First-principles data

Task: estimate the r²SCAN result for antimony-121 Mössbauer spectra of Pt3 Sb4 U3 (I-43d).
Answer: Sb quadrupole interaction eQV_zz 7.75 mm/s and Sb-site V<sub>zz</sub> -17.7 ×10²¹ V/m²